Simulation summary

compound & symmetry & system & experiment & method & theoretical band-gap energy [eV] \\
\hline
trigonal HfSnTe4 & P-3m1 & - & - & PBE+D3(BJ) & 0.0 \\
Sb3AsS3 & R3m & - & - & rSCAN & 1.7 \\
monoclinic CGe & Cm & keeping the SiC lattice & - & DFT (PBE) & 0.0 \\
rhombohedral BiLiO3 & R-3c & - & BiLiO3 (Pccn): optical gap 1.63 eV (diffuse reflectance) & revPBE & 0.2 \\